Computed values

diffusion of the interstitial N along the Σ5 (310)[001] symmetric tilt grain boundary in θ-CuAl2 by RPBE (remark: not checked against measurements) -> E_segr vs the same defect in bulk CuAl2 (<0 = bound) -0.14 eV